Crystal & Space group & System & Method & Result & experiment \\
\hline
AlBNP & P3m1 & - & r²SCAN & a 3.145 angstrom; lattice parameter c 16.02 angstrom; ρ_calc 3.004 g/cm^3; average nearest-neighbor distance 1.848 angstrom & - \\
gamma''-NbNi3 & I4/mmm & -1.5% biaxial strain in the (001) plane & r²SCAN & a 3.551 angstrom; lattice parameter c 7.534 angstrom; ρ_calc 9.403 g/cm^3; average nearest-neighbor distance 2.511 angstrom; shortest Ni nearest-neighbour distance 2.511 angstrom; longest Ni bond length in the first coordination shell 2.588 angstrom & unstrained NbNi3 (D022, I4/mmm): a = 3.62, c = 7.41 Å \\